Simulation summary

Task: estimate the r2SCAN+rVV10 result for the etch step *NH + HF(g) → F (on 1 Ga) + *NH-H (HF splitting its H-F bond; once the site has reacted with 1 HF) on bare GaN(10-10) slab (periodic slab with a lateral area of 0.99 nm²) (remark: charges from the smooth valence density).
Answer: transition-state Bader charge q of the reacting gallium atom 1.66 e, transition-state Bader charge q of the reacting nitrogen atom -1.59 e, transition-state Bader charge q of the reacting fluorine atom -0.75 e and transition-state Bader charge q of the reacting hydrogen atom 0.64 e

Task: estimate the r2SCAN+rVV10 result for the reaction Hf(NMe2)4 → Hf(NMe2)3* + NMe2* (dissociative adsorption) on bare GaAs(110) (1.35 nm² cell) (remark: the saddle may be that of another motion).
Answer: transition-state Bader charge of the reacting Ga atom 1.03 e, transition-state Bader charge of the reacting As atom -1.00 e, transition-state Bader charge of the reacting Hf atom 2.29 e and transition-state Bader charge of the reacting N atom -1.23 e

Task: estimate the r2SCAN+rVV10 result for the reaction O-H* + O-GaEt2* → (O)2GaEt* + C2H6 (later ligand exchange; following O-H* + GaEt3 → O-GaEt2* + C2H6; the grafted Ga is bonded to one O and one OH of the surface) on hydroxylated β-Ga2O3(010) with 5.8 terminal and 5.8 bridging OH/nm² (1.37 nm² slab cell).
Answer: transition-state Bader charge of the reacting Ga atom 1.69 e and transition-state Bader charge of the reacting C atom -0.40 e

Task: estimate the r2SCAN+rVV10 result for the reaction O-Ga(NMe2)2* + H2O → O-Ga(NMe2)(OH)* + HNMe2 (co-reactant's ligand exchange; following O-H* + Ga(NMe2)3 → O-Ga(NMe2)2* + HNMe2; the grafted Ga is bonded to one O and one OH of the surface) on amorphous InGaZnO4 with 6.9 OH/nm² (1.16 nm² slab cell) (remark: one patch of a glass that a learned potential made).
Answer: transition-state Bader charge of the reacting Ga atom 1.85 e, transition-state Bader charge of the reacting N atom -1.22 e, transition-state Bader charge of the reacting O atom -1.23 e and transition-state Bader charge of the reacting H atom 0.56 e

Q: What does r2SCAN+rVV10 give for the reaction PH3(g) → PH2* + H* (dissociative adsorption; PH2 goes to the Ga atom and H to the P atom) at two bonded surface atoms (bare Ga and bare P) on clean GaP(110) (1.25 nm² cell) (remark: charges from the smooth valence density)?
A: The transition-state Bader charge of the reacting gallium atom is 0.84 e and the transition-state Bader charge of the reacting hydrogen atom is 0.05 e.

Q: What does r2SCAN+rVV10 give for the reaction Sn (adatom) + Ga (top layer) → Sn (top layer) + Ga (adatom) (an adatom's exchange into the top layer) on clean GaSb(110) surface (1.58 nm² slab cell)?
A: The transition-state Bader charge of the reacting Ga atom is 0.19 e and the transition-state Bader charge of the reacting Sn atom is 0.39 e.